elementary step NHNH* + * → NHN* + H* on Mo(321)
functional: RPBE//rev-vdW-DF2
remark: not checked against measurements
reaction energy (each species adsorbed separately): -0.38 eV

CH2C(CH2)CH2O* decomposition to tmm* and O* over Ru(0001), tmm: trimethylenemethane
functional: RPBE//rev-vdW-DF2
remark: not checked against measurements
reaction energy (each species adsorbed separately): -1.31 eV